Computed values

Formula & Symmetry & Case & Theory & Surface formation energy [J/m2] \\
\hline
CsTiO(OH)3 & R-3m & (11-20) surface & r2SCAN & 0.3 \\
L12-ordered Cu$_3$Ag & - & (100) surface & r2SCAN & 1.4 \\
Cu$_2$BeGeSe$_4$ & #121 & (102) surface & r2SCAN & 0.5 \\
antiperovskite La$_3$InO & #221 & (110) surface & r2SCAN+rVV10 & 1.3 \\